Computed values

Task: estimate the r²SCAN+SOC result for the (10$\bar{1}$1) facet of palladium sulfide (Pd$_{3}$S$_{2}$) [R32, no. 155] (slab thickness = 17.5 Å) (remark: doubtful: it includes the strain energy of another functional's geometry).
Answer: surface energy σ 0.61 J m-2